Relaxed structures from a DFT study of Mo on Si's site at the threading edge (a-type) dislocation in SiC (P63mc)

They can include metastable forms and reference structures, such as a clean host or a free molecule. Learned potentials proposed many of the starting structures, and made any amorphous part.

The defect in the dipole's cell (C240MoSi239), relaxed in r2SCAN with forces of up to 0.15 eV/Å left:
480
Lattice="13.9724 -16.1839 0.0157 16.7774 16.1839 -0.0009 0 0 10.0766" pbc="T T T"
Si 10.417 -11.24 0.011
Si 8.995 -8.575 0.009
Si 7.483 -5.979 0.006
Si 3.008 -3.274 0.007
Si 8.902 -3.331 0.009
Si 24.577 -3.05 0.013
Si 26.505 -0.409 0.02
Si 29.597 -0.443 0.015
Si 23.351 -0.295 0.037
Si 4.051 2.112 0.011
Si 7.651 2.102 0.02
Si 25.464 2.311 0.013
Si 28.491 2.254 0.013
Si 24.184 5.048 0.009
Si 21.185 5.184 0.011
Si 16.812 13.042 0.002
Si 13.749 13.075 0
Si 4.804 -0.774 0.077
Si 7.11 -0.801 0.11
Si 19.175 -0.27 0.108
C 16.811 2.404 1.832
C 19.73 2.552 1.83
C 14.846 -13.965 1.902
C 10.425 -11.255 1.895
C 13.495 -11.274 1.901
C 16.63 -11.306 1.909
C 8.994 -8.602 1.888
C 12.035 -8.607 1.895
C 15.116 -8.584 1.902
C 18.235 -8.551 1.907
C 21.331 -8.523 1.909
C 7.481 -6.015 1.878
C 10.499 -5.966 1.888
C 13.526 -5.905 1.895
C 16.615 -5.835 1.9
C 19.757 -5.697 1.913
C 22.889 -5.724 1.909
C 5.955 -3.477 1.85
C 8.902 -3.366 1.885
C 3.021 -3.27 1.888
C 11.846 -3.226 1.894
C 14.876 -3.165 1.893
C 24.618 -3.071 1.91
C 17.996 -3.04 1.89
C 21.375 -2.855 1.906
C 7.287 -0.758 1.937
C 4.672 -0.685 1.927
C 1.835 -0.495 1.877
C 10.023 -0.543 1.882
C 12.949 -0.455 1.881
C 15.913 -0.388 1.86
C 26.537 -0.416 1.91
C 29.592 -0.446 1.902
C 23.467 -0.307 1.932
C 4.109 2.099 1.897
C 7.507 2.062 1.903
C 10.773 2.218 1.887
C 28.515 2.248 1.898
C 13.868 2.299 1.868
C 25.494 2.303 1.893
C 22.589 2.469 1.884
C 5.82 4.824 1.893
C 8.976 4.896 1.898
C 12.099 4.98 1.884
C 15.153 5.035 1.871
C 24.187 5.015 1.887
C 18.156 5.094 1.869
C 21.18 5.119 1.883
C 22.721 7.638 1.881
C 10.465 7.686 1.891
C 13.562 7.699 1.883
C 16.612 7.71 1.879
C 19.651 7.682 1.879
C 21.199 10.209 1.876
C 18.177 10.324 1.883
C 12.055 10.391 1.888
C 15.139 10.374 1.885
C 16.818 13.027 1.888
C 13.766 13.06 1.891
C 18.872 -0.156 2
Si 13.212 -14.861 2.531
Si 11.92 -12.162 2.53
Si 15.02 -12.181 2.526
Si 10.498 -9.495 2.528
Si 13.566 -9.491 2.528
Si 16.672 -9.484 2.527
Si 19.789 -9.496 2.525
Si 8.998 -6.865 2.525
Si 5.946 -6.828 2.524
Si 12.028 -6.838 2.526
Si 15.094 -6.778 2.526
Si 18.212 -6.693 2.528
Si 21.32 -6.655 2.531
Si 4.448 -4.256 2.516
Si 7.452 -4.299 2.516
Si 10.418 -4.214 2.522
Si 13.407 -4.118 2.523
Si 16.501 -4.022 2.527
Si 26.139 -4.006 2.535
Si 22.956 -3.887 2.541
Si 19.707 -3.805 2.54
Si 5.972 -1.777 2.511
Si 8.721 -1.619 2.52
Si 3.189 -1.508 2.534
Si 11.56 -1.439 2.517
Si 14.528 -1.376 2.513
Si 17.526 -1.255 2.515
Si 24.921 -1.304 2.547
Si 28.007 -1.35 2.536
Si 5.721 0.971 2.469
Si 9.286 1.18 2.502
Si 2.373 1.255 2.506
Si 12.432 1.319 2.504
Si 15.446 1.381 2.495
Si 26.928 1.354 2.535
Si 23.944 1.451 2.545
Si 18.333 1.577 2.456
Si 4.212 3.919 2.501
Si 7.421 3.901 2.498
Si 10.591 4.023 2.505
Si 13.677 4.088 2.504
Si 25.648 4.07 2.53
Si 16.689 4.159 2.501
Si 22.65 4.207 2.537
Si 19.679 4.263 2.519
Si 8.926 6.735 2.514
Si 12.032 6.783 2.512
Si 15.098 6.806 2.511
Si 18.128 6.831 2.516
Si 21.179 6.835 2.525
Si 24.228 6.753 2.526
Si 19.665 9.406 2.521
Si 10.474 9.511 2.517
Si 13.586 9.483 2.516
Si 16.64 9.465 2.518
Si 15.258 12.144 2.52
Si 18.268 12.073 2.522
Si 17.064 14.802 2.518
Si 21.816 -1.069 2.621
Si 21.116 1.656 2.59
Mo 19.72 -0.156 4.117
C 5.958 -1.865 4.328
C 18.366 1.582 4.33
C 13.256 -14.866 4.43
C 11.94 -12.171 4.426
C 15.036 -12.185 4.426
C 10.505 -9.506 4.42
C 13.575 -9.497 4.424
C 16.678 -9.487 4.429
C 19.792 -9.51 4.434
C 8.999 -6.88 4.409
C 5.943 -6.837 4.404
C 12.028 -6.85 4.417
C 15.096 -6.778 4.426
C 18.217 -6.701 4.435
C 21.324 -6.668 4.438
C 4.443 -4.284 4.389
C 7.455 -4.33 4.393
C 10.417 -4.241 4.405
C 13.393 -4.128 4.417
C 16.505 -4.006 4.43
C 26.158 -4.011 4.437
C 19.729 -3.807 4.449
C 8.756 -1.698 4.4
C 3.233 -1.529 4.409
C 11.537 -1.464 4.412
C 14.536 -1.385 4.41
C 28.048 -1.359 4.43
C 24.939 -1.307 4.435
C 17.649 -1.224 4.362
C 5.657 1.056 4.415
C 9.264 1.178 4.419
C 2.408 1.259 4.418
C 12.393 1.308 4.409
C 26.965 1.344 4.429
C 15.428 1.368 4.394
C 23.958 1.417 4.428
C 21.064 1.626 4.418
C 4.215 3.928 4.411
C 7.412 3.874 4.413
C 10.579 4.01 4.409
C 13.663 4.072 4.403
C 16.683 4.14 4.397
C 25.658 4.052 4.424
C 22.649 4.179 4.413
C 19.662 4.281 4.4
C 8.921 6.718 4.417
C 24.229 6.741 4.412
C 12.028 6.772 4.412
C 15.096 6.796 4.405
C 18.12 6.832 4.4
C 21.178 6.83 4.403
C 19.662 9.397 4.399
C 10.477 9.5 4.422
C 13.593 9.476 4.413
C 16.645 9.461 4.405
C 15.281 12.136 4.412
C 18.285 12.064 4.402
C 17.112 14.787 4.414
C 22.964 -3.902 4.453
C 21.726 -1.126 4.483
Si 14.876 -13.97 5.05
Si 13.511 -11.28 5.047
Si 16.636 -11.31 5.041
Si 8.995 -8.612 5.047
Si 12.04 -8.615 5.046
Si 15.12 -8.585 5.045
Si 18.236 -8.562 5.046
Si 21.331 -8.539 5.047
Si 7.479 -6.034 5.044
Si 10.496 -5.983 5.045
Si 13.52 -5.909 5.044
Si 16.616 -5.826 5.047
Si 19.757 -5.718 5.049
Si 5.953 -3.523 5.047
Si 8.897 -3.422 5.048
Si 3.047 -3.284 5.036
Si 11.824 -3.24 5.04
Si 14.858 -3.16 5.038
Si 4.791 -0.701 5.002
Si 12.924 -0.472 5.039
Si 15.989 -0.399 5.022
Si 7.501 2.019 5.037
Si 4.109 2.114 5.022
Si 10.757 2.208 5.032
Si 13.854 2.278 5.029
Si 16.831 2.367 5.022
Si 5.82 4.811 5.03
Si 8.969 4.87 5.024
Si 12.093 4.963 5.027
Si 15.147 5.018 5.029
Si 18.143 5.098 5.037
Si 21.174 5.109 5.041
Si 22.718 7.63 5.044
Si 10.467 7.668 5.032
Si 13.564 7.688 5.032
Si 16.61 7.707 5.034
Si 19.648 7.676 5.038
Si 21.197 10.196 5.041
Si 18.187 10.318 5.036
Si 12.068 10.383 5.038
Si 15.151 10.368 5.037
Si 16.851 13.019 5.038
Si 13.799 13.055 5.039
Si 10.438 -11.265 5.051
Si 22.899 -5.746 5.055
Si 24.644 -3.076 5.062
Si 18.015 -2.981 5.052
Si 21.394 -2.926 5.092
Si 7.27 -1.023 5.098
Si 9.969 -0.562 5.06
Si 1.913 -0.504 5.058
Si 29.652 -0.454 5.058
Si 26.586 -0.422 5.057
Si 23.471 -0.328 5.057
Si 28.548 2.239 5.054
Si 25.513 2.285 5.063
Si 22.574 2.431 5.057
Si 19.694 2.563 5.072
Si 24.189 5.002 5.051
C 14.865 -13.966 6.944
C 10.436 -11.251 6.936
C 13.503 -11.27 6.937
C 16.628 -11.303 6.937
C 9.002 -8.584 6.927
C 12.038 -8.598 6.933
C 15.116 -8.582 6.938
C 18.235 -8.567 6.945
C 21.334 -8.539 6.946
C 7.484 -6.002 6.918
C 10.493 -5.949 6.926
C 13.52 -5.896 6.933
C 16.615 -5.84 6.941
C 19.755 -5.73 6.948
C 5.953 -3.5 6.908
C 8.87 -3.351 6.914
C 3.04 -3.281 6.905
C 11.815 -3.218 6.925
C 14.861 -3.163 6.93
C 18.007 -3.061 6.947
C 5.132 -0.784 6.876
C 6.773 -0.808 6.888
C 2.035 -0.509 6.94
C 9.81 -0.548 6.938
C 12.88 -0.466 6.925
C 29.678 -0.452 6.945
C 15.935 -0.417 6.912
C 18.997 -0.35 6.859
C 26.598 -0.422 6.945
C 23.548 -0.34 6.932
C 4.108 2.117 6.926
C 7.587 2.092 6.934
C 10.8 2.23 6.927
C 28.54 2.246 6.942
C 13.884 2.289 6.915
C 16.892 2.335 6.906
C 25.516 2.296 6.946
C 22.628 2.534 6.912
C 19.748 2.564 6.922
C 5.831 4.803 6.931
C 8.996 4.905 6.92
C 12.112 4.985 6.919
C 15.17 5.025 6.914
C 24.203 5.047 6.928
C 18.16 5.109 6.913
C 21.182 5.165 6.907
C 10.47 7.687 6.927
C 13.569 7.702 6.923
C 16.615 7.721 6.917
C 19.647 7.704 6.913
C 22.723 7.665 6.919
C 21.196 10.219 6.914
C 18.182 10.334 6.916
C 12.056 10.397 6.931
C 15.147 10.383 6.924
C 16.848 13.031 6.921
C 13.781 13.065 6.928
C 22.882 -5.728 6.955
C 24.603 -3.064 6.957
C 21.32 -2.875 6.982
Si 4.579 -2.493 7.546
Si 14.32 0.506 7.544
Si 17.394 0.53 7.503
Si 20.117 0.846 7.529
Si 12.286 3.191 7.549
Si 15.335 3.24 7.538
Si 10.523 5.864 7.55
Si 13.619 5.913 7.549
Si 16.522 -13.107 7.57
Si 13.356 -13.048 7.571
Si 11.988 -10.369 7.568
Si 15.082 -10.385 7.566
Si 18.229 -10.423 7.567
Si 8.961 -10.318 7.57
Si 7.487 -7.716 7.566
Si 10.519 -7.704 7.566
Si 13.565 -7.687 7.565
Si 16.661 -7.661 7.564
Si 19.776 -7.599 7.567
Si 22.878 -7.581 7.57
Si 5.956 -5.184 7.564
Si 8.962 -5.096 7.568
Si 11.967 -5.003 7.562
Si 15.023 -4.958 7.561
Si 18.134 -4.87 7.558
Si 24.491 -4.864 7.572
Si 21.312 -4.763 7.579
Si 7.342 -2.546 7.57
Si 10.247 -2.329 7.562
Si 13.261 -2.255 7.556
Si 16.338 -2.196 7.551
Si 26.258 -2.195 7.574
Si 23.074 -2.085 7.582
Si 19.506 -2.023 7.552
Si 3.758 0.342 7.567
Si 8.091 0.338 7.584
Si 0.561 0.446 7.562
Si 11.243 0.452 7.561
Si 25.157 0.531 7.579
Si 28.209 0.477 7.575
Si 22.327 0.841 7.577
Si 5.841 2.932 7.568
Si 9.129 3.095 7.553
Si 27.072 3.17 7.575
Si 24.126 3.318 7.572
Si 18.253 3.374 7.555
Si 21.194 3.47 7.56
Si 7.389 5.781 7.552
Si 16.644 5.968 7.553
Si 19.658 5.987 7.559
Si 22.713 5.952 7.567
Si 21.188 8.507 7.561
Si 12.023 8.597 7.553
Si 15.099 8.61 7.554
Si 18.143 8.589 7.556
Si 19.728 11.157 7.557
Si 13.636 11.285 7.556
Si 16.705 11.261 7.556
Si 18.424 13.901 7.556
Si 15.382 13.958 7.556
C 7.49 -7.7 9.445
C 5.96 -5.153 9.436
C 4.521 -2.479 9.429
C 7.398 -2.503 9.436
C 3.566 0.37 9.435
C 8.284 0.378 9.44
C 11.344 0.476 9.444
C 14.391 0.531 9.434
C 17.472 0.587 9.447
C 12.321 3.211 9.445
C 15.367 3.268 9.422
C 24.094 3.319 9.447
C 18.295 3.384 9.419
C 21.206 3.521 9.422
C 13.63 5.928 9.443
C 16.657 5.975 9.437
C 19.663 6.005 9.438
C 22.718 5.969 9.443
C 21.193 8.519 9.442
C 15.098 8.619 9.447
C 18.14 8.597 9.443
C 19.714 11.163 9.446
C 16.688 11.271 9.449
C 18.373 13.913 9.447
C 14.434 -15.725 9.462
C 16.492 -13.097 9.474
C 13.318 -13.038 9.466
C 11.974 -10.361 9.461
C 15.07 -10.379 9.468
C 18.228 -10.424 9.474
C 8.949 -10.313 9.453
C 10.519 -7.697 9.454
C 13.565 -7.678 9.462
C 16.664 -7.657 9.467
C 19.775 -7.589 9.475
C 22.877 -7.572 9.475
C 8.977 -5.079 9.45
C 11.981 -4.987 9.457
C 15.038 -4.949 9.46
C 18.146 -4.868 9.463
C 24.478 -4.855 9.473
C 21.313 -4.761 9.485
C 10.295 -2.305 9.451
C 13.306 -2.238 9.454
C 16.379 -2.185 9.454
C 26.211 -2.187 9.473
C 19.576 -2.061 9.504
C 23.028 -2.08 9.485
C 25.033 0.545 9.477
C 28.126 0.487 9.468
C 22.045 0.848 9.464
C 20.427 0.874 9.469
C 5.844 2.892 9.466
C 9.159 3.114 9.461
C 27.034 3.181 9.461
C 7.39 5.785 9.459
C 10.532 5.879 9.454
C 12.021 8.607 9.452
C 13.618 11.294 9.452
C 15.334 13.967 9.452
Si 16.93 2.36 10.034
Si 14.816 -13.96 10.089
Si 13.483 -11.263 10.087
Si 16.612 -11.298 10.088
Si 12.033 -8.589 10.085
Si 15.111 -8.574 10.084
Si 18.233 -8.561 10.085
Si 21.332 -8.53 10.087
Si 10.501 -5.939 10.083
Si 13.531 -5.883 10.081
Si 16.622 -5.828 10.079
Si 19.749 -5.725 10.087
Si 22.88 -5.724 10.086
Si 5.952 -3.436 10.065
Si 11.851 -3.198 10.082
Si 14.896 -3.144 10.077
Si 18.033 -3.045 10.075
Si 21.309 -2.889 10.081
Si 1.905 -0.497 10.07
Si 9.947 -0.522 10.08
Si 12.963 -0.445 10.072
Si 16.017 -0.388 10.058
Si 10.852 2.243 10.072
Si 13.935 2.304 10.056
Si 22.565 2.525 10.083
Si 19.817 2.556 10.05
Si 5.83 4.803 10.07
Si 9.01 4.919 10.074
Si 12.131 4.997 10.068
Si 15.187 5.038 10.061
Si 18.183 5.11 10.07
Si 10.475 7.696 10.071
Si 13.572 7.711 10.069
Si 16.619 7.724 10.073
Si 19.651 7.716 10.079
Si 22.726 7.677 10.082
Si 21.2 10.24 10.079
Si 18.173 10.338 10.077
Si 12.047 10.407 10.072
Si 15.137 10.389 10.074

The defect in the dipole's cell (C240MoSi239), relaxed in r2SCAN:
480
Lattice="13.9724 -16.1839 0.0157 16.7774 16.1839 -0.0009 0 0 10.0766" pbc="T T T"
Si 14.811 -13.96 0.015
Si 13.481 -11.262 0.013
Si 10.418 -11.234 0.017
Si 8.997 -8.568 0.012
Si 12.035 -8.587 0.01
Si 7.485 -5.975 0.009
Si 10.505 -5.937 0.008
Si 3.008 -3.268 0.009
Si 8.905 -3.332 0.01
Si 9.949 -0.525 0.005
Si 26.499 -0.404 0.025
Si 29.591 -0.438 0.018
Si 19.162 -0.258 0.021
Si 4.046 2.11 0.012
Si 7.647 2.097 0.022
Si 25.462 2.321 0.024
Si 28.486 2.259 0.017
Si 24.187 5.061 0.015
Si 21.184 5.199 0.011
Si 19.649 7.729 0.005
Si 22.727 7.686 0.009
Si 21.2 10.247 0.005
Si 18.17 10.348 0.003
Si 16.808 13.048 0.004
Si 13.741 13.081 0.001
Si 4.808 -0.771 0.078
Si 7.115 -0.803 0.113
Si 23.358 -0.314 0.104
Si 22.564 2.581 0.062
C 18.97 -0.118 1.848
C 16.848 2.407 1.848
C 19.72 2.599 1.814
C 14.841 -13.964 1.904
C 13.494 -11.273 1.903
C 16.626 -11.31 1.91
C 10.426 -11.25 1.901
C 9 -8.591 1.891
C 12.038 -8.604 1.897
C 15.118 -8.586 1.901
C 18.234 -8.565 1.905
C 21.331 -8.545 1.908
C 7.485 -6.009 1.88
C 10.506 -5.962 1.889
C 13.533 -5.903 1.895
C 16.622 -5.841 1.896
C 22.9 -5.766 1.904
C 19.762 -5.73 1.908
C 5.959 -3.471 1.852
C 8.911 -3.367 1.885
C 3.023 -3.262 1.89
C 11.856 -3.224 1.894
C 14.892 -3.164 1.891
C 18.03 -3.051 1.89
C 24.615 -3.084 1.907
C 21.387 -2.952 1.89
C 7.303 -0.763 1.936
C 4.679 -0.679 1.929
C 1.837 -0.491 1.879
C 10.036 -0.547 1.884
C 12.973 -0.456 1.885
C 15.983 -0.389 1.882
C 26.537 -0.413 1.911
C 29.591 -0.442 1.904
C 4.102 2.1 1.898
C 7.501 2.056 1.903
C 10.774 2.212 1.89
C 13.878 2.299 1.875
C 25.488 2.306 1.902
C 28.511 2.252 1.902
C 22.608 2.517 1.913
C 5.817 4.815 1.893
C 8.975 4.883 1.899
C 12.1 4.972 1.887
C 15.153 5.041 1.875
C 24.197 5.036 1.893
C 18.146 5.122 1.865
C 21.186 5.139 1.885
C 10.469 7.667 1.891
C 13.56 7.699 1.885
C 16.606 7.725 1.88
C 19.65 7.697 1.881
C 22.724 7.651 1.885
C 21.2 10.218 1.878
C 18.176 10.334 1.885
C 12.055 10.383 1.889
C 15.135 10.381 1.886
C 16.817 13.034 1.89
C 13.762 13.064 1.892
C 23.459 -0.325 1.961
Si 13.208 -14.858 2.535
Si 11.918 -12.159 2.534
Si 15.016 -12.182 2.528
Si 10.499 -9.49 2.533
Si 13.565 -9.492 2.53
Si 16.67 -9.492 2.527
Si 19.788 -9.51 2.525
Si 9.002 -6.857 2.528
Si 5.947 -6.817 2.527
Si 12.032 -6.836 2.527
Si 15.098 -6.782 2.524
Si 18.216 -6.712 2.524
Si 21.326 -6.684 2.53
Si 7.456 -4.294 2.518
Si 4.45 -4.248 2.518
Si 10.425 -4.213 2.523
Si 13.417 -4.117 2.521
Si 16.517 -4.028 2.518
Si 26.139 -4.013 2.537
Si 19.726 -3.85 2.535
Si 22.972 -3.945 2.547
Si 5.981 -1.77 2.513
Si 8.732 -1.624 2.521
Si 3.193 -1.501 2.537
Si 11.574 -1.439 2.517
Si 14.565 -1.374 2.505
Si 28.006 -1.345 2.541
Si 17.688 -1.246 2.476
Si 5.704 0.981 2.473
Si 9.282 1.172 2.503
Si 2.367 1.258 2.509
Si 12.438 1.319 2.506
Si 15.473 1.392 2.494
Si 26.923 1.359 2.542
Si 18.395 1.537 2.454
Si 4.206 3.916 2.503
Si 7.418 3.893 2.5
Si 10.591 4.016 2.507
Si 13.68 4.09 2.507
Si 25.648 4.076 2.539
Si 16.694 4.167 2.499
Si 19.67 4.306 2.511
Si 8.928 6.719 2.514
Si 12.034 6.775 2.514
Si 15.098 6.814 2.513
Si 24.235 6.769 2.534
Si 18.123 6.853 2.517
Si 21.18 6.852 2.529
Si 19.664 9.419 2.524
Si 10.481 9.486 2.518
Si 13.586 9.484 2.517
Si 16.637 9.477 2.52
Si 18.268 12.083 2.524
Si 15.256 12.15 2.522
Si 17.064 14.808 2.521
Si 24.932 -1.317 2.563
Si 23.933 1.452 2.567
Si 21.105 1.822 2.642
Si 22.665 4.248 2.567
Si 21.889 -1.266 2.665
C 5.959 -1.86 4.329
C 13.255 -14.863 4.434
C 11.939 -12.168 4.429
C 15.033 -12.185 4.428
C 10.506 -9.501 4.423
C 13.573 -9.499 4.425
C 16.675 -9.495 4.429
C 19.79 -9.525 4.434
C 9.003 -6.871 4.411
C 5.944 -6.829 4.407
C 12.03 -6.849 4.418
C 15.093 -6.79 4.424
C 18.216 -6.72 4.431
C 21.327 -6.699 4.436
C 4.444 -4.276 4.39
C 7.456 -4.326 4.394
C 10.421 -4.24 4.406
C 13.395 -4.133 4.416
C 16.499 -4.039 4.423
C 26.164 -4.024 4.438
C 19.734 -3.841 4.437
C 8.757 -1.702 4.401
C 3.236 -1.523 4.411
C 11.53 -1.468 4.411
C 14.507 -1.402 4.403
C 28.063 -1.356 4.435
C 17.609 -1.302 4.373
C 21.974 -1.305 4.408
C 25.001 -1.323 4.43
C 5.651 1.06 4.418
C 9.257 1.173 4.42
C 2.405 1.261 4.42
C 12.382 1.307 4.412
C 26.969 1.348 4.434
C 15.406 1.381 4.399
C 23.967 1.416 4.439
C 18.303 1.581 4.367
C 21.105 1.677 4.38
C 4.21 3.924 4.413
C 7.408 3.865 4.414
C 10.576 4.004 4.412
C 13.659 4.075 4.407
C 25.66 4.06 4.432
C 16.671 4.165 4.397
C 22.67 4.213 4.436
C 19.65 4.296 4.388
C 8.922 6.703 4.417
C 12.032 6.761 4.414
C 15.093 6.806 4.407
C 18.116 6.849 4.4
C 21.176 6.84 4.406
C 24.236 6.759 4.419
C 19.662 9.408 4.401
C 10.491 9.465 4.421
C 13.596 9.475 4.414
C 16.644 9.472 4.407
C 15.282 12.141 4.414
C 18.286 12.073 4.403
C 17.117 14.793 4.416
C 22.987 -3.989 4.454
Si 13.508 -11.281 5.05
Si 16.632 -11.315 5.043
Si 12.04 -8.614 5.049
Si 15.118 -8.593 5.045
Si 18.234 -8.576 5.044
Si 21.33 -8.558 5.047
Si 7.48 -6.029 5.046
Si 10.499 -5.98 5.046
Si 13.522 -5.915 5.043
Si 16.613 -5.85 5.042
Si 19.763 -5.744 5.042
Si 5.954 -3.518 5.048
Si 8.899 -3.423 5.05
Si 3.047 -3.277 5.038
Si 11.826 -3.242 5.041
Si 14.859 -3.178 5.037
Si 18.012 -3.068 5.038
Si 4.793 -0.697 5.004
Si 12.899 -0.469 5.041
Si 15.873 -0.376 5.033
Si 23.498 -0.364 5.01
Si 7.49 2.013 5.038
Si 4.102 2.113 5.025
Si 10.745 2.206 5.034
Si 13.832 2.287 5.033
Si 16.789 2.416 5.034
Si 19.714 2.567 5.013
Si 5.816 4.802 5.031
Si 8.965 4.86 5.026
Si 12.089 4.96 5.03
Si 15.138 5.035 5.031
Si 18.139 5.118 5.034
Si 21.174 5.116 5.044
Si 10.472 7.65 5.033
Si 22.718 7.638 5.048
Si 13.562 7.691 5.034
Si 16.607 7.721 5.036
Si 19.647 7.687 5.04
Si 21.197 10.203 5.043
Si 18.186 10.327 5.038
Si 12.069 10.373 5.038
Si 15.149 10.375 5.038
Si 16.849 13.026 5.039
Si 13.797 13.058 5.039
Si 14.872 -13.97 5.052
Si 10.438 -11.261 5.056
Si 8.999 -8.602 5.052
Si 22.915 -5.792 5.053
Si 24.646 -3.092 5.055
Si 21.442 -2.959 5.06
Si 7.273 -1.025 5.1
Si 9.963 -0.564 5.061
Si 1.914 -0.501 5.06
Si 29.656 -0.451 5.06
Si 26.599 -0.424 5.059
Si 18.675 -0.051 5.078
Si 28.545 2.242 5.058
Si 25.512 2.288 5.067
Si 22.573 2.438 5.063
Si 24.198 5.022 5.065
C 14.861 -13.965 6.947
C 13.501 -11.268 6.94
C 16.624 -11.308 6.938
C 10.439 -11.241 6.942
C 9.004 -8.578 6.931
C 12.04 -8.594 6.935
C 15.116 -8.584 6.938
C 18.232 -8.581 6.943
C 21.331 -8.557 6.946
C 7.484 -5.998 6.92
C 10.496 -5.946 6.928
C 13.524 -5.895 6.933
C 16.617 -5.845 6.938
C 19.749 -5.759 6.942
C 5.953 -3.497 6.909
C 8.872 -3.351 6.916
C 3.039 -3.275 6.907
C 11.819 -3.218 6.925
C 14.868 -3.161 6.927
C 18.018 -3.062 6.933
C 5.133 -0.782 6.877
C 6.773 -0.808 6.89
C 9.807 -0.55 6.939
C 2.034 -0.506 6.942
C 12.872 -0.465 6.926
C 15.914 -0.404 6.913
C 23.623 -0.415 6.861
C 29.676 -0.446 6.948
C 18.946 -0.295 6.868
C 4.103 2.115 6.928
C 7.581 2.088 6.936
C 10.791 2.227 6.93
C 13.868 2.296 6.923
C 28.537 2.253 6.946
C 16.848 2.38 6.914
C 22.599 2.528 6.916
C 19.706 2.61 6.874
C 5.827 4.793 6.932
C 8.991 4.896 6.922
C 12.106 4.983 6.922
C 15.157 5.041 6.918
C 18.146 5.137 6.91
C 24.203 5.053 6.94
C 21.172 5.177 6.913
C 10.47 7.673 6.929
C 13.564 7.706 6.925
C 16.607 7.737 6.918
C 19.643 7.717 6.915
C 22.721 7.671 6.922
C 21.195 10.226 6.916
C 18.179 10.344 6.918
C 12.053 10.392 6.932
C 15.141 10.392 6.925
C 16.843 13.038 6.923
C 13.77 13.072 6.929
C 22.883 -5.762 6.954
C 24.587 -3.081 6.954
C 21.313 -2.936 6.957
C 26.595 -0.41 6.951
C 25.521 2.314 6.952
Si 20.156 0.925 7.4
Si 4.579 -2.49 7.548
Si 19.548 -2.072 7.539
Si 18.229 3.409 7.544
Si 21.181 3.465 7.539
Si 16.517 -13.11 7.572
Si 13.352 -13.046 7.574
Si 11.988 -10.365 7.572
Si 15.08 -10.388 7.568
Si 18.225 -10.434 7.567
Si 8.961 -10.314 7.577
Si 7.487 -7.712 7.569
Si 10.521 -7.702 7.569
Si 13.568 -7.687 7.566
Si 16.662 -7.669 7.564
Si 19.773 -7.62 7.565
Si 5.956 -5.18 7.567
Si 8.963 -5.096 7.57
Si 11.97 -5.003 7.563
Si 15.027 -4.962 7.56
Si 18.141 -4.886 7.557
Si 24.483 -4.879 7.569
Si 21.31 -4.806 7.565
Si 7.343 -2.546 7.571
Si 10.249 -2.331 7.563
Si 13.261 -2.255 7.557
Si 16.341 -2.196 7.552
Si 26.241 -2.185 7.571
Si 23.032 -2.116 7.564
Si 3.755 0.342 7.569
Si 8.089 0.337 7.586
Si 0.557 0.448 7.565
Si 11.233 0.452 7.565
Si 14.29 0.519 7.559
Si 28.205 0.485 7.578
Si 17.283 0.627 7.559
Si 25.155 0.563 7.586
Si 5.835 2.925 7.569
Si 9.121 3.09 7.556
Si 12.272 3.193 7.555
Si 27.068 3.181 7.58
Si 15.306 3.269 7.554
Si 24.108 3.31 7.574
Si 7.385 5.769 7.552
Si 10.518 5.857 7.552
Si 13.608 5.922 7.553
Si 16.632 5.988 7.554
Si 19.653 6.001 7.561
Si 22.709 5.956 7.569
Si 21.187 8.514 7.563
Si 8.904 8.582 7.556
Si 12.017 8.594 7.555
Si 15.091 8.621 7.556
Si 18.138 8.601 7.557
Si 19.726 11.164 7.559
Si 13.628 11.291 7.557
Si 16.7 11.269 7.557
Si 18.421 13.906 7.558
Si 15.374 13.965 7.558
Mo 22.351 0.676 7.846
C 7.492 -7.694 9.448
C 5.961 -5.149 9.438
C 4.523 -2.475 9.431
C 7.402 -2.504 9.436
C 3.566 0.37 9.437
C 8.288 0.375 9.441
C 11.345 0.475 9.446
C 14.391 0.535 9.446
C 17.444 0.618 9.424
C 20.452 0.885 9.395
C 15.355 3.282 9.434
C 18.282 3.407 9.407
C 21.202 3.534 9.415
C 13.622 5.933 9.446
C 16.646 5.99 9.437
C 19.659 6.019 9.44
C 22.718 5.979 9.447
C 21.193 8.528 9.445
C 15.09 8.627 9.448
C 18.135 8.607 9.445
C 19.713 11.17 9.448
C 18.371 13.917 9.449
C 14.432 -15.723 9.465
C 16.488 -13.1 9.475
C 13.315 -13.036 9.469
C 11.975 -10.357 9.464
C 15.07 -10.38 9.469
C 18.226 -10.433 9.474
C 8.953 -10.304 9.458
C 10.523 -7.692 9.457
C 13.569 -7.676 9.463
C 16.666 -7.662 9.466
C 19.774 -7.606 9.472
C 22.876 -7.591 9.474
C 8.981 -5.077 9.452
C 11.986 -4.986 9.458
C 15.045 -4.948 9.458
C 18.152 -4.873 9.461
C 24.47 -4.861 9.471
C 21.312 -4.788 9.472
C 10.3 -2.305 9.452
C 13.313 -2.237 9.454
C 16.39 -2.178 9.453
C 26.201 -2.182 9.473
C 19.583 -2.059 9.462
C 23.008 -2.077 9.482
C 28.121 0.493 9.471
C 25.02 0.555 9.493
C 5.84 2.885 9.467
C 9.156 3.107 9.463
C 12.316 3.209 9.451
C 27.032 3.19 9.466
C 24.091 3.329 9.456
C 7.387 5.772 9.459
C 10.529 5.869 9.456
C 12.014 8.605 9.453
C 13.611 11.298 9.453
C 16.683 11.278 9.451
C 15.328 13.972 9.453
C 21.963 0.841 9.783
Si 19.807 2.586 10.025
Si 16.609 -11.302 10.089
Si 15.112 -8.577 10.084
Si 18.232 -8.573 10.084
Si 21.331 -8.546 10.086
Si 13.535 -5.883 10.081
Si 16.627 -5.834 10.077
Si 19.754 -5.747 10.084
Si 22.88 -5.745 10.083
Si 5.954 -3.433 10.067
Si 11.856 -3.199 10.082
Si 14.904 -3.144 10.075
Si 24.574 -3.055 10.088
Si 18.046 -3.048 10.068
Si 21.314 -2.919 10.07
Si 1.903 -0.495 10.072
Si 12.964 -0.445 10.076
Si 16.025 -0.381 10.071
Si 10.848 2.241 10.076
Si 13.93 2.312 10.067
Si 16.924 2.39 10.051
Si 5.827 4.794 10.071
Si 9.007 4.91 10.076
Si 12.126 4.996 10.071
Si 15.179 5.052 10.067
Si 18.175 5.132 10.068
Si 10.474 7.685 10.072
Si 13.567 7.716 10.072
Si 16.613 7.738 10.074
Si 12.043 10.405 10.073
Si 15.131 10.397 10.076
